| crystal | system | functional | remark | result |
|---|---|---|---|---|
| ruthenium at a Σ13 (431)[1̄11] symmetrical tilt grain boundary in body-centered cubic molybdenum | 0.99 solutes per nm² of boundary | RPBE | the same calculation in r2SCAN missed its lab check | energy change on moving the solute from its most stable bulk Mo site to the most stable segregation site (negative if bound) -0.81 eV |
| two layers of pseudomorphic Ni on Cu(111) | - | RPBE | the added element's arrangement is assumed | work function 4.74 eV |
| the gas-phase dissociative ionization e⁻ + HCOOMe → CH2OCHO⁺ + H + 2 e⁻ | parent molecule: methyl formate | B2GP-PLYP-D3(BJ)//ωB97X-D3(BJ) | this method's mean absolute error is over its lab check's limit | thermodynamic threshold energy at 0 K 11.91 eV |
| bare amorphous InGaZnO₄ substrate | surface Ga atom (bonded to 3 O, and to F of the adsorbate; 1.8 Å below the adsorbate-free surface's top heavy atom) beside reacted XeF2 (split into Xe (on Zn) and 2 × F (on Ga)), surface concentration Γ = 0.86 nm⁻² | PBEsol ΔSCF on r2SCAN+rVV10 geometries | its lab check passed, but had no case like this; one small patch, and a learned potential made the glass; other products may be lower | Ga 2p3/2 chemical shift referenced to the substrate's own Ga 2p3/2 line 0.48 eV |